DFT results

When trigonal Ru2NbHfN4 (space group P3m1, trigonal) is calculated with HSE06, the calculated E_gap is 0.0 eV. We ran LDA on 4H-Au (initial space group P63/mmc) (remark: doubtful: it includes the strain energy of another functional's geometry) and found that its total energy with respect to the face-centered cubic phase is 2.26 meV/atom. When PtAu3 (space group C2/m) (+2.4% biaxial strain in the (001) plane, other dimensions held) is calculated with SevenNet-l3i5 (machine-learned potential) (remark: without LO-TO splitting), the top zone-centre optical mode is 118 cm⁻¹. We ran PBEsol on Fr2RhF5 (space group P4/mmm) (-1% biaxial strain in the (001) plane) (remark: without LO-TO splitting) and found that its top zone-centre optical mode is 503 cm⁻¹. When LaMo2Ga2C (space group P4/mmm) is calculated with r2SCAN (remark: without LO-TO splitting), the top zone-centre optical mode is 577 cm⁻¹. When orthorhombic AlCuAg2 (space group Imm2, orthorhombic) (in the Ag2CuIn lattice) is calculated with r2SCAN, the electronic density of states near the Fermi level (within about 0.2 eV) is 0.297 states/eV per atom, the average Fermi velocity is 11.88 10⁵ m/s, the polarization-averaged intraband plasma energy is 8.548 eV and the direction-averaged ρλ is 8.547 10⁻¹⁶ Ω m². When hexagonal AlZrHf (space group P63/mmc, hexagonal) is calculated with HSE06, the lowest zone-center optical phonon frequency (negative if imaginary) is 82.10 cm⁻¹. When CaCl4 (space group P-1) (on the lattice of SrCl4) is calculated with DD-PBE0, the calculated min. direct gap is 5.422 eV.